Simulation summary

[rev-vdW-DF2] single In atom adsorbed on clean TiN(100) (remark: the same calculation in r2SCAN+rVV10 missed its lab check on metal adatoms; the program warned about an electronic state): adsorption energy from the free atom (negative if bound) = -1.800 eV